Simulation summary

wurtzite AlN, Ca$_{Al}$-C$_{N}$ complex, charge -1, spin 1/2, about C3v symmetry, nucleus: Ca with 3 N at 2.19 to 2.20 Å and 1 C at 2.25 Å, part of the defect, 2.25 Å from the atom with the most spin by DD-PBE0 on HSE06 geometries -> calcium-43 NQCC -4.01 MHz, N↑ − N↓ in the atom's Voronoi cell 0.085 electrons
cubic Y2O3 (space group Ia-3), Ca on Y's site next to F on O's site, charge +1, spin 1/2, on the Y site with 6 O at a mean 2.28 Å, about C1 symmetry, nucleus: Ca with 5 O at 2.28 to 2.48 Å and 1 F at 2.43 Å, part of the defect, 2.48 Å from the atom with the most spin by HSE06 -> calcium-43 NQCC -4.75 MHz, quadrupolar asymmetry parameter η$_Q$ 0.35, N↑ − N↓ in the atom's Voronoi cell -0.001 electrons, s-orbital spin population in the atom's PAW sphere -0.001 electrons, atomic d spin population ρ$_d$ (PAW sphere) -0.001 electrons
baddeleyite (ZrO$_2$), Si$_{Zr}$-Ca$_{Zr}$ complex, charge -1, spin 1/2, about C1 symmetry, nucleus: Ca with 7 O at 2.19 to 2.61 Å, part of the defect, 4.69 Å from the atom with the most spin by DD-PBE0 on HSE06 geometries (remark: this charge is never the stable one) -> calcium-43 NQCC -5.16 MHz, N↑ − N↓ in the atom's Voronoi cell 0.006 electrons
α-Al$_2$O$_3$, Cl$_{O}$-Ca$_{Al}$ complex, charge +1, spin 1/2, about C1 symmetry, nucleus: Ca with 7 O at 2.09 to 2.86 Å and 1 Cl at 2.51 Å, part of the defect, 4.0 Å from the atom with the most spin by DD-PBE0 on HSE06 geometries -> calcium-43 NQCC -5.32 MHz, N↑ − N↓ in the atom's Voronoi cell 0.015 electrons